optB88-vdW//rev-vdW-DF2 gives CH3CHCH2 adsorbed on Rh(111) precovered with 9.9 CO per nm² (1.01 nm² cell) (remark: the same calculation in rev-vdW-DF2 missed its lab check on clean surfaces) an adsorption energy (negative values indicate binding) of -0.30 eV and an adsorption energy difference from the bare surface (positive if weaker) of 0.96 eV.
RPBE-D3//r2SCAN+rVV10 predicts that AlEt3 adsorbed on α-cristobalite SiO2(101) with 4.9 Si-CH3 per nm² (coverage 0.61 per nm², intact) (remark: not checked against measurements; counts from the monomer, though the vapour can be largely dimers) has an E_ads (negative for stable adsorption) of -0.61 eV.
RPA+rSE@PBEsol//r2SCAN+rVV10 gives HF/a-Si₃N₄ (4.3 F nm⁻², 4.3 NH nm⁻²) (molecular adsorption, coverage 0.86 nm⁻²) (remark: not checked against measurements; one small patch, and a learned potential made the glass; the surface is metastable, as it has a lower form) an E_ads (negative for stable adsorption) of -0.56 eV.
rev-vdW-DF2 gives CH4 adsorbed on Al-terminated γ-TiAl(110) (remark: this method missed its lab check) an adsorption energy (negative values indicate binding) of -0.11 eV.
rev-vdW-DF2 predicts that SiCl₂ adsorbate on the clean (111) surface of iridium (molecular adsorption, coverage 0.98 nm⁻²) (remark: the same calculation in r2SCAN+rVV10 missed its lab check; at best metastable, as a reacted form is lower in r2SCAN+rVV10) has an E_ads (negative for stable adsorption) of -3.40 eV.
RPBE-D3//r2SCAN+rVV10 gives H2 adsorbed on amorphous Al2O3 with 7.2 F per nm² (coverage 0.90 per nm², intact) (remark: not checked against measurements; one small patch, and a learned potential made the glass; the surface is metastable, as it has a lower form) an E_ads (negative for stable adsorption) of -0.14 eV.
RPBE//rev-vdW-DF2 predicts that atomic Cl adsorbed on Si-terminated C54-TiSi2(111) (remark: the same calculation in rev-vdW-DF2 missed its lab check) has an adsorption energy (negative values indicate binding) of -2.87 eV and a formation energy w.r.t. HCl(g) + H₂(g) of -0.67 eV.
RPBE//rev-vdW-DF2 predicts that SiI3CH3 adsorbed on Si-terminated PtSi(011) (axes b < a < c) (remark: the same calculation in rev-vdW-DF2 missed its lab check) has an adsorption energy (negative values indicate binding) of 0.33 eV and an E_form using CH₄, SiH₄, HI and H₂ gases as references of -1.26 eV.
HSE06-D3//r2SCAN+rVV10 predicts that ZrCp(NMe2)3 adsorbed on chlorinated rutile TiO2(110), with 2.6 terminal Cl and 2.6 bridging Cl per nm² (coverage 0.87 per nm², intact) (remark: not checked against measurements; its spin isn't that in which it was relaxed; the program warned about an electronic state; the gap nearly closes, so it's sensitive to the cell and method; depends on the slab's thickness) has an E_ads (negative for stable adsorption) of -1.33 eV.
optB88-vdW//rev-vdW-DF2 gives SiCl₄/RhSi(011) (MnP-type, Si-terminated, axes b < a < c) (remark: the same calculation in rev-vdW-DF2 missed its lab check) an adsorption energy (negative values indicate binding) of -0.56 eV and a formation energy E_f with respect to gaseous HCl, SiH₄ and H₂ of -3.81 eV.
optB88-vdW//rev-vdW-DF2 predicts that Al(C₂H₅)₂I surface species on an Al₃Ti(110) slab with aluminum termination (remark: the same calculation in rev-vdW-DF2 missed its lab check; some starts fell apart, so it may be short-lived) has an adsorption energy (negative values indicate binding) of -1.40 eV and a formation energy taking Al(s), CH₄(g), HI(g) and H₂(g) as the reference states of 0.22 eV.
RPBE//rev-vdW-DF2 predicts that N₂H₄ on NH-precovered Ru(0001) (5.9 NH/nm²) (slab cell with a surface area of 1.02 nm²) (remark: the same calculation in rev-vdW-DF2 missed its lab check on clean surfaces) has an adsorption energy (negative values indicate binding) of -0.30 eV and an adsorption energy difference from the bare surface (positive if weaker) of 0.48 eV.